1. Cl on N's site beside a vacancy of N in free-standing monolayer h-BN: dielectric-dependent range-separated hybrid r2SCAN (remark: the conduction band edge is a weakly bound state; such values missed their lab check) (+1/+2) defect level below the bottom of the conduction band 7.86 eV, (0/+1) defect level below the bottom of the conduction band 5.25 eV, (-1/0) defect level below the bottom of the conduction band 2.83 eV
2. the reaction Ru(CH2CHCHCH2)(PhEt)* → Ru(CH2CHCHCH2)* + PhEt* on Ru(0001), PhEt: ethylbenzene: r2SCAN+rVV10//rev-vdW-DF2 (remark: the same calculation in rev-vdW-DF2 missed its lab check; a bond is so stretched that an adsorbate may be little more than its pieces) activation energy (E_a) relative to the adsorbed reactant state 0.20 eV
3. ligand exchange [Nb(SO4)(OH)3(H2O)2] + HSO4⁻ + H⁺ → [NbO(HSO4)(SO4)(H2O)3] + H2O in water, ligand, in any protonation state: sulfate: ωB97M-V/C-PCM//B3LYP-D4 with no outer waters and a literature proton hydration energy (remark: not checked against measurements, and ωB97M-V/SMD's mean absolute error on binding constants is 9.3 log units) logarithmic equilibrium constant log K at 25 °C -4.7
4. Cl-covered In0.5Ga0.5As(110) at a coverage of 16.5 Cl atoms/nm², starting from the clean surface, cell area 1.46 nm²: r2SCAN+rVV10 (remark: a rebuilt layer, which a real surface needn't reach; the alloy is an ordered stand-in) mean q_Bader(Ga) before modification, lifted surface Ga bonded to 4 added Cl atoms 0.67 e, mean Bader charge after the modification, lifted surface Ga bonded to 4 Cl of the added atoms 1.65 e
5. monoclinic ZrO2 in P21/c, Mg on Zr's site, net spin 2 μB at charge +2 and 1 μB at charge +1: DD-r2SCAN (remark: the same atoms are lower as another defect; such values missed their lab check) ħΩ (charge +2, +2/+1 configuration coordinate) 33 meV, E_rel (q = +1, from the q = +2 geometry) 1.34 eV, Huang-Rhys parameter for charge state +1, from the relaxed geometry of charge state +2 32, ħΩ (charge +1, +2/+1 configuration coordinate) 37 meV, emission FWHM at 0 K for electron capture in charge state +2 0.58 eV
6. β-Si3N4(0001) with 6.0 NH2 and 6.0 NH per nm², band of the skeletal bend at C bonded to O and Ru (mixed with the skeletal bend at Ru bonded to six C and N; 2 modes per cell) at the reacting site after the step Ru(dmbd)(CO)3 → Ru(dmbd)(CO)2* + CO (dmbd = 2,3-dimethylbutadiene), 1.5 nm² cell: rev-vdW-DF2 (remark: not checked against measurements; the product may have lower forms; less sure, as it couples to atoms that were held) surface-normal component of the infrared intensity per cell 0.6 km/mol
7. elementary step Si3H8* → SiH3SiHSiH3* + H* on the Si-precovered (15.8 per nm²) Si-terminated PtSi(011) surface, axes b < a < c, A = 1.58 nm²: harmonic transition-state theory on optB88-vdW//rev-vdW-DF2 (remark: the same calculation in rev-vdW-DF2 missed its lab check on clean surfaces' barriers; the surface itself rearranges; the layer rearranges into a lower form than its reference; an adsorbed state may be short-lived; the search may have missed a lower arrangement of the layer) log10 k_b (s⁻¹ per site, unit coverages) at 300 °C -6.6
8. diamond (carbon), B–vacancy pair (VC–BC), total magnetic moment 0 μB for q = +1 and 1 μB for q = 0: HISS (remark: such values missed their lab check) emission FWHM at 0 K for electron capture in charge state +1 0.25 eV, luminescence band width at 0 K for capture of a hole by the defect with charge 0 0.24 eV
9. fluorinated anatase TiO2(001), with 4.7 terminal F per nm², recoil ejection of TiF from the surface, centre-of-mass kick of 15.42 eV on TiF along the outward normal, anchored by 4 Ti-O bonds, Ti 1.45 Å under the highest atom, 1.28 nm² cell, 0 K, one trajectory, fragment defined as the kicked atoms plus attached ligands, excluding any that came off: r2SCAN molecular dynamics normal kinetic energy of the departing fragment at 94.18 fs 2.65 eV, normal kinetic energy of the departing fragment at 111.55 fs 2.82 eV, normal kinetic energy of the departing fragment at 131.7 fs 1.71 eV
10. amorphous Ga-Zn oxide (Ga:Zn = 1:2), Zn atom (with a share of the trapped electrons; neighbours O at 1.96, 2.00 and 2.17 Å; nearest metal Ga at 2.47 Å; 1.97 Å from the defect) at an O vacancy (charge 0; the missing O was bonded to 1 Ga and 3 Zn; nearest metals Ga at 1.4 Å, Zn at 2.0 Å, Zn at 2.4 Å, Zn at 2.5 Å and Ga at 3.4 Å): r2SCAN ΔSCF (remark: not checked against measurements; a learned potential made the glass; includes a lasting rearrangement of the glass) Zn 2p core-level binding energy shift relative to the Zn average in the defect-free film -0.20 eV
11. cubic yttrium(III) oxide in Ia-3, cubic, Cu at the Y position (CuY), Y site, CN = 6 (O), d_avg = 2.28 Å, M = 1 μB (q = +1), 2 μB (q = 0), metastable at q = +1: DD-r2SCAN (remark: may be a broken-symmetry spin state; such values missed their lab check) emission FWHM at 0 K for electron capture in charge state +1 0.53 eV
12. aqueous cleavage of the Si-O bond of the silicon oxynitride cluster model Si(NH2)2(OH)-OSiH3 by two HF, 3 additional explicit water molecules, 1 M preassociated etchant, associative pathway: ωB97M-V/SMD//B3LYP-D4 (remark: this method missed its lab check; the change with temperature is unreliable; probably overstates the barrier, as another protonated group would leave first) ΔG‡(80 °C, largest rise from reactants or any earlier minimum, incl. off-path) 86.9 kJ/mol, log₁₀(k_TST/s⁻¹) per bond (80 °C, [preassociated etchant] = 1 M) 0.0
13. zinc-blende indium(III) phosphide in F-43m, cubic, Si–O complex (SiIn–OP), charge 0, Cs symmetry, local vibrational mode: the 3rd highest of 8: PBEsol at r2SCAN's lattice harmonic frequency calculated in the 64-atom host supercell with one k-point 385 cm⁻¹
14. α-quartz SiO2(10-10) with 7.6 vicinal silanols per nm², etch step (*O)SiF3 + HF(g) + NH3(g) → *OH + NH3(g) + SiF4(g) (HF breaking the last Si-O back bond, with NH3 as the proton's relay; once the site has reacted with 2 HF), 1.31 nm² cell: HSE06-D3(BJ)//r2SCAN+rVV10 with a CCSD(T) cluster correction (remark: not checked against measurements; a better way to the gas may need less) total desorption energy of the two gaseous products 0.95 eV
15. amorphous Ga2O3, reaction Ga-O + NH3 → Ga-NH2 + H-O of one molecule with one Ga-O bond, at one 1.88 Å bond picked as typical, with the attacked Ga bonded to 4 O, and the leaving O to 3 Ga at angles of 123° and 136° to the bond: r2SCAN on r2SCAN+rVV10 geometries (remark: barely checked against measurements; a learned potential made the glass; other bonds change too; probably about 0.2 eV too low, to judge by coupled cluster on molecules; the search is unsure in glasses with a metal; the attacked bond doesn't fully break) E(TS) − E(free molecule) − E(empty glass) 2.33 eV
16. Si vacancy with added 4 H near the interface of Si4O5N2 on Si(001), 3.4 Å deep in Si, measured from interface 1: HISS (remark: one site in one model; a nearby site is lower; a lower state of another sort isn't counted; not checked against measurements) binding energy of 4 H atoms with respect to free atoms, positive for bound, Fermi level at the Si valence-band edge 12.95 eV, binding energy w.r.t. 4 gas-phase H atoms (positive when bound), Fermi level at the conduction band edge of Si 12.82 eV